DFT-PBEsol gives TaVC2 (P-6m2) a ρλ perpendicular to the c-axis of 11.06 10⁻¹⁶ Ω m² and an out-of-plane (c-axis) ρλ product of 5.797 10⁻¹⁶ Ω m². DFT-PBEsol gives RuAg (R-3m) a ρλ perpendicular to the c-axis of 4.973 10⁻¹⁶ Ω m² and an out-of-plane (c-axis) ρλ product of 6.347 10⁻¹⁶ Ω m². DFT-PBEsol predicts that hexagonal PdTe ((0001) in-plane biaxial strain of +1.5%) has a ρλ perpendicular to the c-axis of 11.43 10⁻¹⁶ Ω m², an out-of-plane (c-axis) ρλ product of 6.928 10⁻¹⁶ Ω m², an E(ε) − E(0) of 5.280 meV/atom and a mean in-plane normal stress in the tension-positive convention of 2.680 GPa. DFT (r2SCAN) gives rocksalt LaS ((001) in-plane biaxial strain of -1.6%) a ρλ perpendicular to the c-axis of 10.97 10⁻¹⁶ Ω m², an out-of-plane (c-axis) ρλ product of 11.64 10⁻¹⁶ Ω m², an E(ε) − E(0) of 9.650 meV/atom and a mean in-plane normal stress in the tension-positive convention of -3.952 GPa. rVV10 gives B2 CoAl (Pm-3m) ((001) in-plane biaxial strain of -1.5%) a ρλ perpendicular to the c-axis of 19.41 10⁻¹⁶ Ω m², an out-of-plane (c-axis) ρλ product of 11.73 10⁻¹⁶ Ω m², an E(ε) − E(0) of 5.105 meV/atom and a mean in-plane normal stress in the tension-positive convention of -4.341 GPa. DFT-PBEsol predicts that AlB2-type YB2 has a ρλ perpendicular to the c-axis of 10.06 10⁻¹⁶ Ω m² and an out-of-plane (c-axis) ρλ product of 14.51 10⁻¹⁶ Ω m². DFT (LDA) predicts that IrCu (P-6m2) has a ρλ perpendicular to the c-axis of 5.857 10⁻¹⁶ Ω m² and an out-of-plane (c-axis) ρλ product of 7.688 10⁻¹⁶ Ω m². DFT-PBEsol predicts that Hf2CN (R-3m) has a ρλ perpendicular to the c-axis of 10.10 10⁻¹⁶ Ω m² and an out-of-plane (c-axis) ρλ product of 10.50 10⁻¹⁶ Ω m². DFT-PBE predicts that hcp Cd (P6_3/mmc) (-0.8% [0001] uniaxial strain) has a ρλ perpendicular to the c-axis of 12.36 10⁻¹⁶ Ω m² and an out-of-plane (c-axis) ρλ product of 12.08 10⁻¹⁶ Ω m². DFT-PBEsol predicts that L12 ZrIr3 (Pm-3m) ((001) in-plane biaxial strain of +1.5%) has a ρλ perpendicular to the c-axis of 8.050 10⁻¹⁶ Ω m², an out-of-plane (c-axis) ρλ product of 7.294 10⁻¹⁶ Ω m², an E(ε) − E(0) of 8.896 meV/atom and a mean in-plane normal stress in the tension-positive convention of 6.164 GPa. DFT-PBEsol gives MoWC2 (P-3m1) a ρλ perpendicular to the c-axis of 12.84 10⁻¹⁶ Ω m² and an out-of-plane (c-axis) ρλ product of 15.44 10⁻¹⁶ Ω m². AM05 gives WC-type MoP a ρλ perpendicular to the c-axis of 12.25 10⁻¹⁶ Ω m² and an out-of-plane (c-axis) ρλ product of 8.821 10⁻¹⁶ Ω m². DFT-PBEsol predicts that WMoC (P3m1) (on the lattice of HfMoC) has a ρλ perpendicular to the c-axis of 9.289 10⁻¹⁶ Ω m² and an out-of-plane (c-axis) ρλ product of 6.414 10⁻¹⁶ Ω m². DFT (r2SCAN) predicts that rocksalt NbC (+1.6% (111) biaxial strain, out-of-plane dimension fixed) has a ρλ perpendicular to the c-axis of 7.388 10⁻¹⁶ Ω m², an out-of-plane (c-axis) ρλ product of 7.159 10⁻¹⁶ Ω m², an E(ε) − E(0) of 12.84 meV/atom and a mean in-plane normal stress in the tension-positive convention of 11.03 GPa. DFT (r2SCAN) predicts that YSi2 (P6/mmm) has a ρλ perpendicular to the c-axis of 6.697 10⁻¹⁶ Ω m² and an out-of-plane (c-axis) ρλ product of 12.97 10⁻¹⁶ Ω m². DFT-PBEsol predicts that rocksalt ZrN (Fm-3m) ((001) in-plane biaxial strain of -0.75%) has a ρλ perpendicular to the c-axis of 6.539 10⁻¹⁶ Ω m², an out-of-plane (c-axis) ρλ product of 6.638 10⁻¹⁶ Ω m², an E(ε) − E(0) of 2.739 meV/atom and a mean in-plane normal stress in the tension-positive convention of -5.119 GPa. DFT (r2SCAN) predicts that Ti2Ag (I4/mmm) has a ρλ perpendicular to the c-axis of 18.15 10⁻¹⁶ Ω m² and an out-of-plane (c-axis) ρλ product of 10.75 10⁻¹⁶ Ω m². DFT (LDA) gives fcc Ir (Fm-3m) ((001) in-plane biaxial strain of -1.5%) a ρλ perpendicular to the c-axis of 3.688 10⁻¹⁶ Ω m², an out-of-plane (c-axis) ρλ product of 3.398 10⁻¹⁶ Ω m², an E(ε) − E(0) of 14.47 meV/atom and a mean in-plane normal stress in the tension-positive convention of -11.37 GPa. DFT-PBE predicts that TaRhCoAl (P4mm) has a ρλ perpendicular to the c-axis of 9.162 10⁻¹⁶ Ω m² and an out-of-plane (c-axis) ρλ product of 9.481 10⁻¹⁶ Ω m². DFT (LDA) gives face-centered cubic Pt (+3% (001) biaxial strain, out-of-plane dimension fixed) a ρλ perpendicular to the c-axis of 3.663 10⁻¹⁶ Ω m² and an out-of-plane (c-axis) ρλ product of 3.555 10⁻¹⁶ Ω m². DFT-PBEsol predicts that TiMoN2 (P-6m2) (lattice parameters set to HfMoN2 values) has a ρλ perpendicular to the c-axis of 9.188 10⁻¹⁶ Ω m² and an out-of-plane (c-axis) ρλ product of 12.39 10⁻¹⁶ Ω m². DFT-PBEsol predicts that B2 TiRu (Pm-3m) ((001) in-plane biaxial strain of -0.5%) has a ρλ perpendicular to the c-axis of 14.10 10⁻¹⁶ Ω m², an out-of-plane (c-axis) ρλ product of 14.62 10⁻¹⁶ Ω m², an E(ε) − E(0) of 1.054 meV/atom and a mean in-plane normal stress in the tension-positive convention of -2.422 GPa. DFT (r2SCAN) gives NiAs-type IrSn ((0001) in-plane biaxial strain of -1.6%) a ρλ perpendicular to the c-axis of 9.796 10⁻¹⁶ Ω m², an out-of-plane (c-axis) ρλ product of 15.01 10⁻¹⁶ Ω m², an E(ε) − E(0) of 8.262 meV/atom and a mean in-plane normal stress in the tension-positive convention of -4.318 GPa. DFT (r2SCAN) gives VNbCN (P3m1) a ρλ perpendicular to the c-axis of 9.921 10⁻¹⁶ Ω m² and an out-of-plane (c-axis) ρλ product of 10.51 10⁻¹⁶ Ω m².